Calculated properties

According to PBEsol, Ni diffusion along the Σ7 (321)[-111] symmetric tilt grain boundary in bcc W (remark: the same calculation in r2SCAN missed its lab check) has an energy change on segregation from the lowest-energy site in bulk W (negative if energetically favourable) of -1.36 eV.